DFT results

LAK on r2SCAN geometries gives an O atom (bonded to 1 In and 3 Zn; 3.54 Å from the defect) at an O vacancy holding two H (charge 0; as two H on metals; the missing O was bonded to 1 In and 3 Zn; nearest metals In at 2.0 Å, Zn at 2.1 Å, Zn at 2.1 Å, Zn at 2.3 Å and In at 3.3 Å) in amorphous In-Zn oxide (In:Zn = 1:3) (remark: such values missed their lab check; a learned potential made the glass) a ¹⁷O quadrupole coupling C_Q (eQV_zz/h) of 2.39 MHz.
RPBE on rescaled r2SCAN geometries predicts that an isolated [21̄1̄0] wire in vacuum, 0.64 nm in diameter, of rhenium [P6₃/mmc] (6 atoms in one repeat length) (remark: this method missed its lab check on elements' work functions) has a WF of 4.18 eV.
HSE06 gives a C-for-N substitution paired with an Al-for-Si substitution in beta-silicon nitride (most stable geometry for each charge state) (remark: not checked against measurements) a lowest eigenvalue of the elastic dipole tensor in charge state 0 (positive for lattice expansion) of -4.5 eV, an intermediate eigenvalue of the elastic dipole tensor in charge state 0 (positive for lattice expansion) of 12.7 eV and a maximum eigenvalue of the elastic dipole tensor Pij for q = 0 (positive = expansive) of 15.9 eV.
r2SCAN gives a Zn atom (with a share of the trapped electrons; neighbours O at 1.96, 2.03 and 2.06 Å; nearest metal Zn at 2.50 Å; 1.63 Å from the defect) at an O vacancy (charge 0; the missing O was bonded to 1 In and 2 Zn; nearest metals Zn at 1.6 Å, Zn at 1.6 Å, In at 2.1 Å, Zn at 2.8 Å and In at 3.0 Å) in a-InGaZnO (In:Ga:Zn = 1:1:2) (remark: a learned potential made the glass) a change in atomic-sphere s occupancy Δns (same atom, with the defect minus without) of 0.05.
PBEsol predicts that the band of the Mo-Cl stretch of Cl bonded to Mo (mixed with the Ru-O stretch of O bonded to Mo and Ru; one mode per cell) at the reacting site before the step MoO2Cl* → MoO2* + Cl* (earlier: MoO2Cl2 dissociates at its bond to Cl) on clean (0001) surface of ruthenium (supercell cross-section 1.0 nm²) (remark: such values missed their lab check in r2SCAN+rVV10) has a harmonic wavenumber of 408 cm⁻¹.
LDA + Landauer transport gives Mn substituting for Al at the Σ5 (210)[001] symmetric tilt grain boundary in CsCl-type RuAl (0.84 solute atoms per nm²) (remark: the same calculation in r2SCAN missed its lab check on pure metals' clean boundaries; what a magnetic solute adds depends strongly on the functional; may not be converged) a spin-up specific resistance of 3.54 fΩ m² and a specific resistance, ↓ spin channel only of 3.49 fΩ m².
HSE06 on r2SCAN geometries gives an O atom (bonded to 2 In and 1 Zn; to 3 In and 1 Zn without the defect; 3.34 Å from the defect) at an O vacancy (charge +2; the missing O was bonded to 2 In and 1 Zn; nearest metals In at 2.4 Å, Zn at 2.5 Å, In at 2.6 Å, In at 3.3 Å and In at 3.6 Å) in a-InGaZnO (In:Ga:Zn = 10:1:1) (remark: such values missed their lab check; a learned potential made the glass; the structure isn't a minimum in HSE06; includes a lasting rearrangement of the glass) a ¹⁷O quadrupole coupling C_Q (eQV_zz/h) of 3.98 MHz.
HSE06 predicts that a Mg-for-B substitution in h-boron nitride (net magnetization 2 μB (q = +1), 1 μB (q = 0)) (remark: it has rearranged away from the named sites; such values missed their lab check) has a PL band width W(0 K) for electron capture by the +1 state of 0.48 eV.
r2SCAN+rVV10 with HSE06 band edges predicts that a Mo-for-Sb substitution in stibnite antimony trisulfide (substitutional on Wyckoff letter c (multiplicity 4), sulfur coordination number 5, mean neighbour distance 2.70 Å) (remark: less sure for a partly filled d or f shell; a charge may not be stable) has a (+3/+2) charge transition level above the VBM of 0.51 eV, a (+3/+2) charge transition level below the CBM of 1.32 eV, a (+2/+1) charge transition level above the VBM of 0.71 eV, a (+2/+1) charge transition level below the CBM of 1.11 eV, a (+1/0) charge transition level above the VBM of 0.75 eV and a donor ionization energy (+1/0) of 1.08 eV.
harmonic transition-state theory on RPBE//rev-vdW-DF2 gives the reaction Ni(iPr-amd)2* → Ni(iPr-amd)* + iPr-amd* on Al/Ni-terminated NiAl(110) precovered with 4.9 C2H5 per nm² (1.64 nm² cell, iPr-amd: N,N'-diisopropylacetamidinate) (remark: the barrier may be too high, as the path starts above the reactants' lowest state; may be too fast, as any rise to the separated fragments isn't counted) a log₁₀ of the reaction probability per gas-surface collision at 300 °C, without blocking by the layer of -47.6.
r2SCAN ΔSCF on r2SCAN+rVV10 geometries predicts that a C atom (in C8H17N2Ni; bonded to 3 H and C; 3.1 Å above the adsorbate-free surface's top heavy atom; one of 4 alike) of the adsorbed product of the step O-H* + Ni(iPr-amd)2 → O-Ni(iPr-amd)* + HiPr-amd (iPr-amd = N,N'-diisopropylacetamidinato) on α-cristobalite SiO₂(101) with 4.9 Q³ silanols/nm² (surface coverage 0.61 nm⁻²) (remark: its lab check passed, but had no case like this; the product may have lower forms) has a BE(C 1s) relative to E_vac of the surface prior to adsorption (single-line experimental calibration) of 290.74 eV.
r2SCAN+rVV10 predicts that a single Re atom adsorbed on monolayer 1T-HfS₂ (remark: this method missed its lab check on barriers; may depend on the cell and k-mesh) has a ΔE_hop, easy direction of 0.733 eV.
rev-vdW-DF2 gives the reaction CH3* → CH2* + H* on Al/Sc-terminated Al3Sc(111) precovered with 8.6 CH3 per nm² (1.16 nm² cell) (remark: this method missed its lab check on clean surfaces' barriers) an Ea from the adsorbed reactant of 1.14 eV, a reverse activation barrier from the separately adsorbed products of 1.23 eV and a ΔETS relative to the clean surface (gas-phase reference for both) of 0.88 eV.
HISS predicts that a •N≡Ga2Al dangling bond with an added F, near the interface of Si₃N₄ on polar-face Al₀.₂₅Ga₀.₇₅N (N-face Al₀.₂₅Ga₀.₇₅N(0001̄)/Si₃N₄, interface no. 2, 1.1 Å on the Al₀.₂₅Ga₀.₇₅N side) (remark: one site in one model; the site was built around H, so may be tight; a lower structure may be missing; the passivant doesn't stay bonded at the defect; the defect moves or rebonds away from this site; not checked against measurements) has a binding energy of F relative to a free F atom (positive if bound), charge state -1 before and after binding of 2.30 eV, an energy gain on capture of a neutral F atom from vacuum (Fermi level at the centre of the Al₀.₂₅Ga₀.₇₅N gap, positive if exothermic) of 2.30 eV and an E_bind(F) (isolated-atom reference, exothermic positive, EF = E_CBM of Al₀.₂₅Ga₀.₇₅N) of 4.45 eV.
PBEsol gives stepped Pd(100) with a close-packed step and a single Pd adatom (remark: the same calculation in r2SCAN+rVV10 missed its lab check on barriers) an Ea for hopping on the upper terrace of 0.833 eV, an Ed for hopping along the lower side of the step edge of 0.515 eV, a descent saddle-point energy for the hop mechanism, relative to the upper-edge adsorption site of 1.123 eV, a Schwoebel barrier for hopping over the step edge (descent saddle less terrace saddle) of 0.314 eV, an Ea for step descent by exchange (initial state at the upper step edge) of 0.919 eV and an ESB for descent by exchange (descent transition state relative to terrace transition state) of 0.111 eV.
r2SCAN + T-matrix and Boltzmann transport gives As on Mg's site in MgO [Fm-3m] (neutral, 1 unpaired electron, 1e20 defects/cm³) (remark: this method missed its lab check; leaves out scattering by the defect's spin or reorientation) an average phonon-defect scattering rate at 2 THz due to the mass difference only of 0.50 ns⁻¹, an average phonon-defect scattering rate at 3 THz due to the mass difference only of 4.0 ns⁻¹, an average phonon-defect scattering rate at 4 THz due to the mass difference only of 28 ns⁻¹, an average phonon-defect scattering rate at 6 THz due to the mass difference only of 160 ns⁻¹, an average phonon-defect scattering rate at 8 THz due to the mass difference only of 35 ns⁻¹ and an average phonon-defect scattering rate at 12 THz due to the mass difference only of 19 ns⁻¹.